formula	symmetry	case	functional	remark	result
tetragonal SrLaCo$_{2}$N$_{2}$	#115	on the lattice of SrLaRh2N2	DFT (LDA)	-	N(E) within ~0.2 eV of E$_{F}$ 0.736 states/eV per atom; spin polarization near the Fermi level -12.68 %; maximum local spin moment 0.143 Bohr magnetons
monoclinic AuAlS$_{2}$	#15	+0.75% biaxial strain in the (001) plane	GW (G₀W₀@HSE06)	-	calculated direct band gap 2.152 eV
rhombohedral InVO$_{2}$	#166	+4.5% shear strain between [0001] and [1-100]	PET-OMat-S (machine-learned potential)	-	energy difference ΔE with respect to the unstrained lattice 2.731 meV/atom; shearing stress (τ) 1.260 GPa
tetragonal Co$_{3}$CuAl$_{2}$	#99	-3% biaxial strain in the (001) plane	PBEsol+SOC	-	magnetic moment 0.39 μ_B/atom
β-BeO	-	-2% biaxial strain in the (110) plane	PET-OMat-S (machine-learned potential)	-	energy difference ΔE with respect to the unstrained lattice 8.639 meV/atom; avg. in-plane stress (+ = tension) -9.800 GPa
RbIO3	Pmn21	-	DFT-PBEsol	doubtful	median optical transition energy 6.544 eV
monoclinic MoW$_{3}$O$_{12}$	#6	+1.6% biaxial strain in the (001) plane	DFT-PBEsol	-	energy difference ΔE with respect to the unstrained lattice 6.566 meV/atom; avg. in-plane stress (+ = tension) 4.619 GPa
rhombohedral LiCNS	#160	-	AFQMC	-	cohesive energy per atom 4.679 eV/atom
monoclinic InPS	#11	-	DFT-PBEsol	without LO-TO splitting	highest phonon wavenumber at q = 0 (without LO–TO splitting) 368 cm^-1
YZn2Ga2	I4/mmm	at 3 GPa	DFT-r2SCAN	-	unit-cell parameter a 4.045 Å; lattice constant c 10.61 Å; ρ 6.871 g/cc; mean nearest-neighbour (NN) spacing 2.556 Å; shortest Ga nearest-neighbour distance 2.508 Å; longest Ga–X distance (X = first-shell neighbor) 2.508 Å
HfPtAu2	P4/mmm	-	BEEF-vdW	-	ΔH$_{f}$ -0.36 eV/atom
rhombohedral Rb$_{3}$Sc$_{2}$AlSb$_{3}$H$_{3}$	#146	-	r2SCAN+D3(BJ)-ATM	-	static ε$_{r}$ 9.4